{"compound": "interstitial hydrogen in amorphous gallium zinc oxide (Ga:Zn = 2:1)", "system": "number of atoms: 168, sample index: 1", "method": "r2SCAN + transition-state theory", "remark": "a learned potential made the glass; the activation energy is too high, to judge by measurements", "activation energy E_a for diffusion of the defect with charge +1 between 100 and 400 °C [eV]": 1.13, "log₁₀(D₀ / cm² s⁻¹) for charge state +1, 100–400 °C": -1.1}
{"compound": "interstitial H in amorphous In-Ga-Zn oxide (In:Ga:Zn = 3:2:1)", "system": "174-atom sample no. 6", "method": "HSE06 + transition-state theory with r2SCAN prefactors", "remark": "a learned potential made the glass; the activation energy is too high, to judge by measurements", "activation energy E_a for diffusion of the defect with charge +1 between 100 and 400 °C [eV]": 1.22, "log₁₀(D₀ / cm² s⁻¹) for charge state +1, 100–400 °C": -1.5}